## Hf1 N6 Nb1 Ti4 (No. 6), Sn-for-Ti substitution (SnTi) (site 4 of 4), site fraction 1/8
r²SCAN+SOC results
remark: doubtful: it includes the strain energy of another functional's geometry
energy of substitution: 6.81 eV